According to r2SCAN, an additional C atom in a-W₆₄B₂₀N₁₆ (in one cell, at the highest saddle of the easiest endless path, with nearby atoms W 1.95, W 1.97, W 2.04, W 2.48 Å away) (remark: a learned potential made the glass) has an imaginary frequency of C with host atoms frozen, lowest of three modes of 179 cm-1, a middle of the three C normal-mode frequencies in a rigid host of 549 cm-1 and a ν_max of the three C modes (host fixed) of 875 cm-1.